First-principles data

Formula  Space group  Theory  Remark  TiCo–TiNi mixing energy (Cmcm endmembers as reference) [meV per atom]
Ni3CoTi4  Amm2, orthorhombic  DFT (PBEsol)  doubtful: the cell and its end members may not have kept one structure  10.80